First-principles data

Compound  Case  Method  d(Pt-O) for the reacting bond of reactant 1 [Å]  Mayer bond order in reactant 1 of the Pt–O bond involved in the reaction  Pt Hirshfeld charge (first reactant) [e]  Length of the reacting Si–I bond in the second reactant [Å]  Si-I Mayer BO (reacting bond, reactant 2)  Hirshfeld charge on Si in the second reactant [e]
the gas-phase ligand exchange Pt(acac)2 + SiH2I2 → Pt(acac)I + SiH2IOC(CH3)(CHC(CH3)(O))  acac: acetylacetonate  ωB97X-D3(BJ)  1.99  1.21  0.34  2.41  1.18  0.24